1. (112̄0) rhombohedral Ag1 Mg1 Pd1 Sr1 surface (R3m), 11.5 Å thick film: r2SCAN calculated band gap 0.00 eV
2. Ag1 Cu1 W1, (100)-oriented slab, ca. 11 Å thick, outermost silver exchanged for ruthenium: PBEsol work function 4.77 eV
3. monoclinic O5 Y2 Zr1 (C2/c), neutral vacancy on the O sublattice (VO) (site 3 of 3), 32 atoms/cell: PBEsol calculated widest gap near the Fermi level 2.998 eV, calculated gap between filled and empty levels 1.188 eV
4. hexagonal As1 Sb3 Zr5 (P6₃/mcm), Pb incorporated on the Sb sublattice (PbSb), 1 out of 12: r2SCAN density of states within about 0.4 eV of the Fermi level 0.521 states/eV per atom